Formula, Symmetry, Case, Functional, Remark, Result
the reaction SiH2CH3* → SiHCH3* + H* on Ni/Si-terminated NiSi(010) (axes b < a < c), -, -, RPBE//rev-vdW-DF2, "a bond is so stretched that an adsorbate may be little more than its pieces; the path may not begin at the reactant's pose; no saddle, as the path falls straight to the products", energy of the proposed path's top above the adsorbed reactant 0.09 eV
product complex of the gas-phase protolysis WH2Cp2 + CH3SH → WH2(CH3S)Cp + CpH, -, spin-zero state, PBE0-D3(BJ)//ωB97X-D3(BJ), not checked against measurements, enthalpy at 298 K relative to the separated reactants 10.0 kJ/mol
diamond-cubic Ge, Fd-3m, "pair made of substitutional Ga and substitutional N, lowest-energy configuration for each charge state", HSE06, -, transition level above the valence band top at a hydrostatic volume change of -1.5% (-1/-2) 0.726 eV; transition level above the valence band top at a hydrostatic volume change of +1.5% (-1/-2) 0.661 eV; transition level above the valence band top at -2% biaxial strain in the (001) plane in the most favourable orientation (-1/-2) 0.576 eV; transition level above the valence band top at +2% biaxial strain in the (001) plane in the most favourable orientation (-1/-2) 0.426 eV; transition level above the valence band top at -1% strain under uniaxial stress along [110] in the most favourable orientation (-1/-2) 0.579 eV; transition level above the valence band top at +1% strain under uniaxial stress along [110] in the most favourable orientation (-1/-2) 0.572 eV
NH3* → NH2* + H* on acac-precovered Mo(110) (2.3 acac/nm²), -, "1.75 nm² cell, acac: acetylacetonate", r²SCAN+rVV10//rev-vdW-DF2, not checked against measurements; the layer rearranges into a lower form than its reference; the layer has a lower arrangement that the search missed, reaction energy (each species adsorbed separately) -0.99 eV
amorphous gallium-zinc oxide (1:5 Ga:Zn), -, "H atom (of a hydroxyl; nearest O at 0.977 and 1.90 Å; its O has Zn at 2.01 Å (which has 4 O), Zn at 2.01 Å (4 O), Zn at 2.04 Å (4 O)) at interstitial H (charge +1; as a hydroxyl; nearest metals Zn at 2.4 Å, Zn at 2.5 Å, Zn at 2.6 Å, Zn at 2.6 Å and Ga at 2.8 Å)", r2SCAN, "such values missed their lab check, which had only other elements; a learned potential made the glass", quadrupole coupling C_Q of ²H 0.255 MHz; field-gradient asymmetry η 0.02
surface reaction H2O* + F* ⟶ HF* + OH* on the Pt(111) slab, -, -, harmonic transition-state theory on optB88-vdW//rev-vdW-DF2, the same calculation in rev-vdW-DF2 missed its lab check on barriers; a lower minimum than the products' lies just after the saddle; the saddle is mainly another motion than the bond's breaking, "log10 of the backward rate constant in s⁻¹ (300 °C, per site at unit coverages) 12.6"
HfO2, P4_2/nmc, "Ni-on-Hf substitution, μi = μi(pure element) for every species", rev-vdW-DF2 with HSE06 band edges, not checked against measurements, formation energy with Fermi level in mid gap 8.27 eV; most stable charge with Fermi level in mid gap -2 e
HfZrO4, Pc, "pair made of a F-on-O substitution and a Ti-on-Hf substitution, polar orthorhombic polymorph, (001) planes occupied alternately by hafnium and zirconium, defect of net charge +1 at the oxygen position 2.04 to 2.13 Å from 2 Hf and 2.17 Å from 1 Zr", r2SCAN, "such values missed their lab check, which had only other elements", initial-state Zr 3d binding-energy shift from the perfect crystal (one atom 2.8 Å from the defect's centre) 0.25 eV
isolated neutral Hf–Hg atom pair, -, lowest-energy spin-unrestricted solution found, scalar-relativistic r²SCAN, -, net number of unpaired spins (0.45 Å apart) 2; net number of unpaired spins (0.5 Å apart) 2; net number of unpaired spins (0.6 Å apart) 2; net number of unpaired spins (0.7 Å apart) 2; net number of unpaired spins (0.8 Å apart) 2; net number of unpaired spins (0.9 Å apart) 4
a shorted capacitor of wurtzite AlN (0001) between Ru(0001) electrodes, -, "8 cation planes thick, hcp Ru strained to fit the film, abrupt single-domain model, with 1/3 N removed for each outermost cation at its top interface", PBEsol on r²SCAN+rVV10 geometries, not checked against measurements; a band edge may be pinned at the Fermi level, difference between the polarities in the two interfaces' mean electron barrier (polarized up minus down) -1.00 eV
amorphous In-Ga-Zn-O (In:Ga:Zn = 1:2:1), -, "O atom (neighbours Ga at 1.87 Å (which has 4 O), Zn at 1.92 Å (4 O), Zn at 1.97 Å (4 O), Zn at 2.06 Å (4 O)), no defects, quench #7", LAK ΔSCF on r²SCAN geometries, not checked against measurements; a learned potential made the glass, core-level O 1s binding-energy shift (relative to its element's mean in the defect-free film) 0.80 eV
amorphous In-Ga-Zn-O (In:Ga:Zn = 4:1:1), -, "O atom (bonded to 3 In and 1 Ga; to 3 In without the defect; 3.54 Å from the defect) at interstitial H (charge -1; as H on metal; nearest metals In at 1.8 Å, In at 3.1 Å, In at 3.4 Å, In at 3.5 Å and In at 3.5 Å)", r2SCAN, such values missed their lab check; a learned potential made the glass; usually not the lowest form at this charge, quadrupole coupling C_Q of ¹⁷O 2.68 MHz; field-gradient asymmetry η 0.58